{"formula": "Au₃Ge", "sg": "Pm-3m, #221", "xc": "vdW-DF3-opt2", "remark": "doubtful", "mean Fermi velocity [10⁵ m/s]": 8.984}